DFT results

InMgCs2Sb2 in Ibam, #72 | r2SCAN+rVV10 | DOS at the Fermi level 0.13 per eV per atom
PtRh6Fe5 in Cmmm, #65 | DFT-r2SCAN | DOS at the Fermi level 0.50 per eV per atom
MoCu3Cl9 in Cc, #9 | r2SCAN+rVV10 | DOS at the Fermi level 0.30 per eV per atom
Zn4Au3MgSr2 in P-4m2, #115 | DFT-r2SCAN | DOS at the Fermi level 0.50 per eV per atom